Simulation summary

| Crystal | Space group | Theory | Calculated band gap [eV] |
|---|---|---|---|
| Sr₂AuO₂Cl | #166 | HSE06 | 3.90 |
| Tl₃PbI₅ | #19 | HSE06 | 3.17 |
| Li₆NiH₈ | #225 | HSE06 | 1.71 |
| C₁₀H₁₂O₃ | #2 | HSE06 | 4.61 |